When Mg2Hf2Pt4SbAs3 (C2) is calculated with HSE (remark: doubtful: it includes the strain energy of another functional's geometry), the energy of mixing from MgHfPt2Sb2 and MgHfPt2As2 in the I-42d structure is 13.05 meV/atom.